DFT results

## Ge3Sc2Se3Te3 (space group P-1), As substituting for Se (6-fold site), 1 in 9
PBEsol results
lattice constant a: 5.590 Å
lattice constant b: 6.985 Å
unit cell dimension c: 7.966 Å
⟨d_NN⟩ (dopant site, 6-fold coordination): 2.730 Å
per-atom volume change ΔV/V_0: -0.624 %

## cubic perovskite BaRuO3 (space group Pm-3m)
PBE results
single-crystal elastic constant C44: 83.76 GPa
Poisson's ratio ν_H in the Hill approximation: 0.266
speed of sound (longitudinal, polycrystalline): 6.048 km s⁻¹
shear sound speed (polycrystalline): 3.413 km s⁻¹
Debye characteristic temperature from elastic data: 478.8 K